DFT results

When MoI3 adsorbed on the Mo (321) facet is calculated with optB88-vdW//rev-vdW-DF2 (remark: the same calculation in rev-vdW-DF2 missed its lab check on binding energies; a bond is so stretched that an adsorbate may be little more than its pieces; some starts fell apart, so it may be short-lived), the Gibbs adsorption energy within the harmonic approximation at 200 °C and 10 Pa is -6.65 eV, the Gibbs adsorption energy within the harmonic approximation at 300 °C and 10 Pa is -6.36 eV and the Gibbs adsorption energy within the harmonic approximation at 400 °C and 10 Pa is -6.07 eV.
We ran r2SCAN+rVV10//rev-vdW-DF2 on CH3C(CH2)CH3 adsorbed on Mo/Si-terminated tetragonal MoSi2(110) (remark: the same calculation in rev-vdW-DF2 missed its lab check on binding energies) and found that its Gibbs adsorption energy within the harmonic approximation at 200 °C and 10 Pa is 0.08 eV, its Gibbs adsorption energy within the harmonic approximation at 300 °C and 10 Pa is 0.38 eV and its Gibbs adsorption energy within the harmonic approximation at 400 °C and 10 Pa is 0.67 eV.
We ran rev-vdW-DF2 on Hacac adsorbed on Al-terminated RuAl(100) (Hacac: acetylacetone (enol)) (remark: this method missed its lab check on binding energies; some starts fell apart, so it may be short-lived) and found that its Gibbs adsorption energy within the harmonic approximation at 200 °C and 10 Pa is -1.09 eV, its Gibbs adsorption energy within the harmonic approximation at 300 °C and 10 Pa is -0.78 eV and its Gibbs adsorption energy within the harmonic approximation at 400 °C and 10 Pa is -0.47 eV.
We ran optB88-vdW//rev-vdW-DF2 on AlH2Cl on the mixed aluminum/nickel-terminated NiAl (110) surface (remark: the same calculation in rev-vdW-DF2 missed its lab check on binding energies) and found that its Gibbs adsorption energy within the harmonic approximation at 200 °C and 10 Pa is -0.60 eV, its Gibbs adsorption energy within the harmonic approximation at 300 °C and 10 Pa is -0.35 eV and its Gibbs adsorption energy within the harmonic approximation at 400 °C and 10 Pa is -0.10 eV.
We ran optB88-vdW//rev-vdW-DF2 on Ti(C6H6)2/C49-TiSi2(021) (Si-terminated, a < c < b) (remark: the same calculation in rev-vdW-DF2 missed its lab check on binding energies) and found that its Gibbs adsorption energy within the harmonic approximation at 200 °C and 10 Pa is 0.31 eV, its Gibbs adsorption energy within the harmonic approximation at 300 °C and 10 Pa is 0.57 eV and its Gibbs adsorption energy within the harmonic approximation at 400 °C and 10 Pa is 0.83 eV.
We ran rev-vdW-DF2 on Ir(hfac)(CO)2 adsorbed on Ir(211) (hfac: hexafluoroacetylacetonate) (remark: this method missed its lab check on binding energies; some starts fell apart, so it may be short-lived) and found that its Gibbs adsorption energy within the harmonic approximation at 200 °C and 10 Pa is -2.83 eV, its Gibbs adsorption energy within the harmonic approximation at 300 °C and 10 Pa is -2.53 eV and its Gibbs adsorption energy within the harmonic approximation at 400 °C and 10 Pa is -2.24 eV.
We ran optB88-vdW//rev-vdW-DF2 on ZnF2 adsorbed on the Rh (111) facet (remark: the same calculation in rev-vdW-DF2 missed its lab check on binding energies; some starts fell apart, so it may be short-lived) and found that its Gibbs adsorption energy within the harmonic approximation at 200 °C and 10 Pa is -0.31 eV, its Gibbs adsorption energy within the harmonic approximation at 300 °C and 10 Pa is -0.10 eV and its Gibbs adsorption energy within the harmonic approximation at 400 °C and 10 Pa is 0.11 eV.
When SiH4 on the Si-terminated IrSi(011) surface (axes b < a < c) is calculated with r2SCAN+rVV10//rev-vdW-DF2 (remark: the same calculation in rev-vdW-DF2 missed its lab check on binding energies; some starts fell apart, so it may be short-lived), the Gibbs adsorption energy within the harmonic approximation at 200 °C and 10 Pa is 0.66 eV, the Gibbs adsorption energy within the harmonic approximation at 300 °C and 10 Pa is 0.84 eV and the Gibbs adsorption energy within the harmonic approximation at 400 °C and 10 Pa is 1.02 eV.